- triclinic ordered KSbSe₀.₅Te₁.₅ [P1], neutral H interstitial, 32 atoms per supercell, pure elements as reference: r2SCAN+rVV10 defect formation energy 1.06 eV
- monoclinic BaSr₃SnS₅ (barium strontium tin sulfide) [Cm]: PBEsol (remark: doubtful: the cell and its end members may not have kept one structure) energy relative to the composition-weighted average of Sr₄SnS₅ and Ba₄SnS₅ in their I4/m forms 10.45 meV atom⁻¹
- orthorhombic SrIn₅ intermetallic [Cmmm], (100)-oriented surface, 4.7 Å thick layer: WC (remark: doubtful: it includes the strain energy of another functional's geometry) surface energy σ 0.66 J/m²
- orthorhombic IrGaAl₄ intermetallic [Fddd], Fe at the Ir position, 1 out of 4: PBEsol+DMFT maximum dynamically screened moment of a d shell in the paramagnetic state 0.521 μB, largest instantaneous d-shell moment m_inst 1.678 μB
- orthorhombic HgZn₂S₃ (mercury zinc sulfide) [Pmm2], neutral vacancy on the S sublattice (site 3 of 4), 48 atoms per supercell, pure elements as reference: PBEsol defect formation energy 1.87 eV
- tetragonal Sc₅Pt₄Zn intermetallic [P4/mmm]: HSE06 calculated band-gap energy 0.00 eV
- Cs2RuCl5Br [I4mm], neutral Ru vacancy, 36-atom cell: r2SCAN DOS near EF (about ±0.4 eV) 0.282 states/eV per atom, electron spin polarization in an energy window around EF -85.17 %, net spin magnetization integrated over the cell 6 μB, max. atomic spin moment ms 1.547 μB
- orthorhombic TlCdZrF₇ (thallium cadmium zirconium fluoride) [Cmcm]: WC calculated largest energy gap near the Fermi level 4.987 eV, calculated gap between the highest occupied and lowest unoccupied levels 4.987 eV
- tetragonal Sc₅Bi₄Te (scandium bismuth telluride) [I4/m], (100)-oriented surface, 9.3 Å thick layer: r2SCAN DOS near EF (about ±0.2 eV) 0.403 states/eV per atom
- NaBiTi2O6 [P4mm], neutral Na vacancy, 40-atom cell: DD-RSH-CAM calculated gap between the highest occupied and lowest unoccupied levels 0.000 eV
- monoclinic ordered In₀.₄Al₀.₆P₀.₄As₀.₆ [Cm], Hg at the Al position (next to 1 As and 3 P), 1 out of 15: r2SCAN substitution energy E_sub 2.31 eV
- orthorhombic ordered Ba₀.₇₅Ca₀.₂₅S [Cmmm]: PET-OMat-S (machine-learned potential) enthalpy of formation -2.05 eV atom⁻¹
- tetragonal RaZnPF [P4/nmm], (100)-oriented surface, 8.3 Å thick layer: r2SCAN surface energy σ 0.61 J/m²
- monoclinic Cu₄Te₂S [P2₁/m], neutral vacancy on the Cu sublattice (site 2 of 3), periodic cell with 28 atoms: r2SCAN average outward relaxation of the first-neighbor shell around the defect -0.180 Å, largest displacement magnitude among host-lattice atoms 0.424 Å
- tetragonal Ti₃MoCu₂ intermetallic [P4/mmm]: PET-OMAD-S (machine-learned potential) enthalpy of formation -0.10 eV atom⁻¹
- orthorhombic BeZnSi₂P₄ [Ama2]: r2SCAN enthalpy of formation -0.35 eV atom⁻¹
- NbRuCo intermetallic, film with its surfaces parallel to the (112̄0) planes, ~8 Å thick, outermost Co replaced by Cu: PBEsol electron work function 4.97 eV
- Ir7Si [Fm-3m]: r2SCAN length of lattice vector a 7.648 Å
- Ti2MoAu [P4/mmm]: r2SCAN+SOC volume per atom 16.2 Å^3/atom
- orthorhombic Ta₇Mo intermetallic [Pmmm], neutral Mo antisite on the Ta site (site 4 of 5), periodic cell with 32 atoms: r2SCAN DOS near EF (about ±0.4 eV) 1.083 states/eV per atom
- hexagonal IrZnIn₂ intermetallic [P6₃/mmc], (0001)-oriented surface, 8.6 Å thick layer: optB88-vdW DOS near EF (about ±0.2 eV) 0.479 states/eV per atom
- trigonal IrCoPbO₆ (iridium cobalt lead oxide) [P312], neutral native Pb interstitial, 27 atoms per supercell, pure elements as reference: rMS-RPBEl (remark: doubtful: it includes the strain energy of another functional's geometry) defect formation energy 1.09 eV
- monoclinic La₃Al₄Ge₂ (lanthanum aluminum germanide) [C2/m], Zn at the Ge position, 1 out of 6: r2SCAN+SOC substitution energy E_sub 0.90 eV
- BaSrLaO3 [C2/c]: r2SCAN+rVV10 (remark: doubtful: it includes the strain energy of another functional's geometry) enthalpy of formation -3.02 eV atom⁻¹
- monoclinic CaGeO₃ [C2/c], (001)-oriented surface, 5.4 Å thick layer: r2SCAN surface energy σ 0.91 J/m²
- A15 Nb3Pt [Pm-3n]: PBEsol (remark: doubtful) DOS near EF (about ±0.4 eV) 1.086 states/eV per atom
- tetragonal ScZn₂Ga intermetallic [P4/mmm], Ge at the Ga position, 12.5% Ge doping: HSE12s DOS near EF (about ±0.4 eV) 0.415 states/eV per atom
- orthorhombic TiSi (titanium silicide) [Cmmm], (010)-oriented surface, 10.3 Å thick layer: r2SCAN+rVV10 (remark: doubtful: it includes the strain energy of another functional's geometry) surface energy σ 1.44 J/m²
- PdTl2Br2Cl4 [I4/mmm], (100) surface, 6.9 Å film: SG4 ionisation energy 6.80 eV
- cubic Ti₃MnCo₄ intermetallic [Im3̄m]: PBEsol+DMFT maximum dynamically screened moment of a d shell in the paramagnetic state 3.481 μB, largest instantaneous d-shell moment m_inst 3.655 μB
- orthorhombic ordered In₀.₇₅Al₀.₂₅As [Fmm2]: PET-OMat-S (machine-learned potential) volume per atom 27.9 Å^3/atom
- tetragonal Sc₂HfP₂ (scandium hafnium phosphide) [P4/mbm], Te at the P position, 1 out of 16: SevenNet-0 (machine-learned potential) substitution energy E_sub 1.12 eV